First-principles data

A neutral germanium vacancy in tetragonal germanium diselenide (GeSe$_{2}$) in I$\bar{4}$2d (Se-rich environment, 24 atoms per supercell) was studied in DFT-PBE, where its defect formation enthalpy ΔH$_{f}$ equals 1.7 eV.
A neutral oxygen vacancy (site 2 of 6) in trigonal Mg$_{2}$CdZn$_{3}$O$_{6}$ in P3m1 (pure-element reservoirs, 48-atom supercell) was studied in DFT-PBEsol, where its defect formation enthalpy ΔH$_{f}$ equals 4.0 eV.
A neutral Ge interstitial in α-quartz GeO2 in P3221 (27-atom cell, Ge-rich) was studied in DFT-r2SCAN (remark: doubtful: it includes the strain energy of another functional's geometry), where its defect formation enthalpy ΔH$_{f}$ equals 3.5 eV.
A neutral germanium self-interstitial in trigonal ordered Ge$_{0.375}$Si$_{0.625}$ in P3m1 (Si-rich environment, 32 atoms per supercell) was studied in DFT (LDA), where its defect formation enthalpy ΔH$_{f}$ equals 3.0 eV.
A neutral gallium-on-aluminum antisite (site 8 of 8) in orthorhombic GaAl$_{11}$ in Amm2 (Ga-rich environment, 36 atoms per supercell) was studied in PET-OMAD-S (machine-learned potential), where its defect formation enthalpy ΔH$_{f}$ equals 0.0 eV.
A neutral palladium-on-lithium antisite in Heusler LiPd$_{2}$Ga (pure-element reservoirs, 32-atom supercell) was studied in DFT-PBE (remark: doubtful: it includes the strain energy of another functional's geometry), where its defect formation enthalpy ΔH$_{f}$ equals 1.1 eV.
A neutral tellurium self-interstitial in trigonal ordered ZnSe$_{0.5}$Te$_{0.5}$ in P3m1 (pure-element reservoirs, 36-atom supercell) was studied in DFT-PBE, where its defect formation enthalpy ΔH$_{f}$ equals 2.3 eV.
Neutral V(Ga) in InGaAl2N4 in No. 82 (40-atom host supercell, chemical potentials taken from the elemental phases) was studied in PET-OMat-S (machine-learned potential), where its defect formation enthalpy ΔH$_{f}$ equals 7.1 eV.